DFT results

With r2SCAN, we obtain for the (111) surface of Ni3Al7 (Im-3m) (ending in Al over Ni3Al3) an outward relaxation of surface Al atoms relative to the slab center of -0.20 Å.
Calculations on a CaCu2F8(1 0 1) slab (I422, #97) (F termination above F) with r2SCAN yield an outward relaxation of surface F atoms relative to the slab center of -0.29 Å.
With r2SCAN, we obtain for a Ba2H3I(10-11) slab (P-3m1, #164) (a half layer of H termination above H and Ba2I) an outward relaxation of surface H atoms relative to the slab center of -0.63 Å.
With r²SCAN+rVV10, we obtain for a C14H14Cl2N4Zn(1 0 -1) slab (P2_1, #4) (H termination above H) an outward relaxation of surface H atoms relative to the slab center of 0.12 Å.
Calculations on a Ba2Pt(10-110) slab (R-3m, #166) (Ba termination above Pt) with r²SCAN+rVV10 yield an outward relaxation of surface Ba atoms relative to the slab center of -0.11 Å.
Calculations on an Y3GaC(1 1 0) slab (Pm-3m, #221) (a half layer of Y termination above YGaC) with r2SCAN yield an outward relaxation of surface Y atoms relative to the slab center of -0.52 Å.
With r2SCAN, we obtain for a Na6ZnSn2(0 1 0) slab (C2/m, #12) (Na6ZnSn2 termination above Na6ZnSn2) an outward relaxation of surface Zn atoms relative to the slab center of -0.42 Å and an outward relaxation of surface Sn atoms relative to the slab center of -0.21 Å.
With r2SCAN, we obtain for the (001) surface of IrSbP (P21/c) (ending in Sb over P) an outward relaxation of surface Sb atoms relative to the slab center of -0.07 Å.